DFT results

Within PBEsol on r2SCAN+rVV10 geometries, CaTiO3 with the perovskite structure ((001) film clamped to the lattice of SrMoO3, space group Pmn21, pseudocubic axes a ≤ b) (remark: not checked against measurements) is found to have a site-averaged aa component of the Ca Born effective charge tensor of 2.52 e, an avg. Ca Born effective charge (BEC, bb component) of 2.52 e, an avg. Ca Born effective charge (BEC, cc component) of 2.39 e, a site-averaged aa component of the Ti Born effective charge tensor of 5.41 e, an avg. Ti Born effective charge (BEC, bb component) of 5.41 e and an avg. Ti Born effective charge (BEC, cc component) of 6.62 e. perovskite-type BaTiO3 in which calcium replaces 7 of the barium atoms in 8 formula units (single quasirandom supercell, fully relaxed at zero pressure, Pm phase, pseudocubic lattice parameters a ≤ b ≤ c) was studied in PBEsol on r2SCAN+rVV10 geometries (remark: not checked against measurements), where its site-averaged aa component of the Ca Born effective charge tensor equals 2.53 e, its avg. Ca Born effective charge (BEC, bb component) equals 2.53 e, its avg. Ca Born effective charge (BEC, cc component) equals 2.55 e, its site-averaged aa component of the Ba Born effective charge tensor equals 2.66 e, its avg. Ba Born effective charge (BEC, bb component) equals 2.68 e and its avg. Ba Born effective charge (BEC, cc component) equals 2.83 e. perovskite-type CaTiO3 in which hafnium replaces 2 of the titanium atoms in 8 formula units (one SQS supercell relaxed to zero stress, P21 symmetry, pseudocubic a ≤ b ≤ c) was studied in PBEsol on r2SCAN+rVV10 geometries (remark: not checked against measurements), where its site-averaged aa component of the Ca Born effective charge tensor equals 2.46 e, its avg. Ca Born effective charge (BEC, bb component) equals 2.43 e, its avg. Ca Born effective charge (BEC, cc component) equals 2.41 e, its site-averaged aa component of the Hf Born effective charge tensor equals 6.32 e, its avg. Hf Born effective charge (BEC, bb component) equals 6.48 e and its avg. Hf Born effective charge (BEC, cc component) equals 5.58 e. Within PBEsol on r2SCAN+rVV10 geometries, perovskite SrHfO3 with 2 Ca for Sr in 8 formula units (one quasi-random cell, stress-free, space group P21/m, pseudocubic axes a ≤ b ≤ c) (remark: not checked against measurements) is found to have a site-averaged aa component of the Ca Born effective charge tensor of 2.36 e, an avg. Ca Born effective charge (BEC, bb component) of 2.43 e, an avg. Ca Born effective charge (BEC, cc component) of 2.67 e, a site-averaged aa component of the Sr Born effective charge tensor of 2.52 e, an avg. Sr Born effective charge (BEC, bb component) of 2.46 e and an avg. Sr Born effective charge (BEC, cc component) of 2.50 e.